First-principles data

r2SCAN+D3(BJ) predicts that C$_{2}$N$_{2}$S$_{3}$ [Pnma, no. 62] (on the lattice of C2N2Se3) has an electron effective mass m* of 0.91 mₑ. r2SCAN+rVV10 gives RuO$_{2}$ [P4$_{2}$/mnm, no. 136] (-3% biaxial strain in the (001) plane) a D(E) averaged from about 0.2 eV below to about 0.2 eV above E$_{F}$ of 0.464 states/eV per atom. GGA-PBEsol gives RuTi2O6 [P312] a D(E) averaged from about 0.2 eV below to about 0.2 eV above E$_{F}$ of 0.408 states/eV per atom, a degree of spin polarisation around E$_{F}$ of -47.90 % and a maximum local spin moment of 1.168 Bohr magnetons. HSE gives AgBC$_{4}$N$_{4}$ [P$\bar{4}$3m, no. 215] an electron effective mass m* of 2.37 mₑ. GGA-PBEsol predicts that GaIn$_{6}$P$_{7}$ [R3, no. 146] has an elastic constant C$_{33}$ of 130.4 GPa, an elastic constant C$_{44}$ of 30.36 GPa, a Poisson's ratio (Hill) of 0.286, a Vickers hardness H$_{V}$ from an empirical formula of 5.212 GPa, an aggregate compressional wave velocity V$_{P}$ of 4.941 km/s and a speed of sound (shear waves, polycrystal) of 2.706 km/s. r²SCAN predicts that Cs$_{3}$SbO$_{4}$ [Imm2, no. 44] has a calculated smallest direct gap of 3.432 eV. GGA-PBEsol gives Cs3SF [Pm-3m] a bulk elastic modulus of 21 GPa. rVV10 gives PtKH$_{3}$ [P6$_{3}$/mmc, no. 194] an E$_{f}$ of -0.23 eV/atom. r²SCAN gives Mg$_{6}$Te$_{5}$Se [C2/m, no. 12] (remark: doubtful) an electron effective mass m* of 0.24 mₑ. PET-OMat-S (machine-learned potential) gives TiCo$_{2}$Si$_{2}$ [I4/mmm, no. 139] an elastic constant C$_{44}$ of 70.11 GPa, a Poisson's ratio (Hill) of 0.312, an aggregate compressional wave velocity V$_{P}$ of 6.907 km/s, a speed of sound (shear waves, polycrystal) of 3.607 km/s and an elastic Debye temperature θ$_{D}$ of 512.9 K. GGA-PBEsol predicts that GaInP$_{2}$ [P3m1, no. 156] (+3% biaxial strain in the (0001) plane, other dimensions held) has a total energy per atom referenced to zero strain of 20.36 meV atom⁻¹ and a direction-averaged in-plane stress σ$_{ip}$ (positive for tension) of 4.582 GPa. MACE-MPA-0 (machine-learned potential) predicts that NiIr$_{2}$Ru$_{5}$ [R$\bar{3}$m, no. 166] has a lowest optical-branch frequency at the BZ center (negative for an imaginary mode) of 55.11 1/cm. PET-OMAD-S (machine-learned potential) gives PbCu$_{7}$ [Fm$\bar{3}$m, no. 225] a lowest optical-branch frequency at the BZ center (negative for an imaginary mode) of 64.83 1/cm. GGA-PBEsol predicts that Sc$_{4}$Si$_{5}$Ge$_{3}$ [Cm, no. 8] has a bulk elastic modulus of 96 GPa. r²SCAN predicts that Nb$_{6}$Ta [I4/mmm, no. 139] (+2.4% biaxial strain in the (001) plane) has a strain perpendicular to the (001) plane of -2.883 %. GGA-PBEsol gives PbZnKCs [Ama2, no. 40] (on the lattice of CsKCdPb) an elastic Debye temperature θ$_{D}$ of 91.58 K. r²SCAN gives AuMn$_{3}$Nb$_{2}$ [P6$_{3}$/mmc, no. 194] a D(E) averaged from about 0.4 eV below to about 0.4 eV above E$_{F}$ of 0.875 states/eV per atom. HSE predicts that PbSrO$_{3}$ [Pm$\bar{3}$m, no. 221] has a bulk elastic modulus of 134 GPa. CHGNet 0.3.0 (machine-learned potential) predicts that AuZnRbTe$_{2}$ [Cmme, no. 67] has an average volume per atom of 35.6 Å3/atom. HSE predicts that CoTaSc$_{2}$ [Imm2, no. 44] has a bulk elastic modulus of 109 GPa. SCAN gives HgCd$_{2}$SSe$_{2}$ [Cmc2$_{1}$, no. 36] a calculated smallest direct gap of 0.519 eV. GGA-PBEsol predicts that FeMn$_{2}$Ba$_{3}$O$_{9}$ [P3m1, no. 156] (-0.75% biaxial strain in the (0001) plane) has a magnetic moment of 0.27 μB per atom. HSE gives PbGe$_{3}$Se$_{2}$Te$_{2}$ [Fmm2, no. 42] (on the lattice of Sn3PbSe2Te2) a calculated smallest direct gap of 1.093 eV. LDA predicts that Al$_{7}$InN$_{2}$As$_{6}$ [Pmm2, no. 25] has a D(E) averaged from about 0.4 eV below to about 0.4 eV above E$_{F}$ of 0.152 states/eV per atom. EAM (force field) gives NiCo$_{4}$Fe$_{5}$ [P4/mmm, no. 123] an elastic constant C$_{44}$ of 123.7 GPa, a Poisson's ratio (Hill) of 0.339, an aggregate compressional wave velocity V$_{P}$ of 5.558 km/s, a speed of sound (shear waves, polycrystal) of 2.740 km/s and an elastic Debye temperature θ$_{D}$ of 406.9 K. GGA-PBEsol predicts that Al$_{2}$Ga$_{3}$N$_{3}$Sb$_{2}$ [Cm, no. 8] has an E$_{f}$ of -0.33 eV/atom. HSE predicts that SnNi$_{3}$Pt$_{4}$ [I4/mmm, no. 139] (spins alternating (100) planes) has a magnetic moment of 0.00 μB per atom. PET-MAD-S 1.6 (machine-learned potential) gives Ti4Ru6Bi2SbAs [Cm] (-1% biaxial strain in the (001) plane) a total energy per atom referenced to zero strain of 3.182 meV atom⁻¹ and a direction-averaged in-plane stress σ$_{ip}$ (positive for tension) of -3.033 GPa. r²SCAN gives Rh$_{2}$LaP [Cmmm, no. 65] an average volume per atom of 18.3 Å3/atom. r2SCAN+SOC predicts that Nb10Sn7 [P-31m] has a D(E) averaged from about 0.4 eV below to about 0.4 eV above E$_{F}$ of 0.603 states/eV per atom. PET-OMAD-S (machine-learned potential) gives CdPb$_{4}$S$_{5}$ [I4, no. 79] a VRH shear modulus G of 21.72 GPa, a polycrystalline Young's modulus (Hill) of 57.17 GPa, an elastic constant C$_{11}$ of 107.1 GPa, an elastic constant C$_{12}$ of 41.97 GPa, an elastic constant C$_{13}$ of 16.96 GPa and an elastic constant C$_{33}$ of 103.3 GPa. r²SCAN gives Ni$_{2}$ZrMg [P4$_{2}$/mmc, no. 131] an average volume per atom of 15.3 Å3/atom.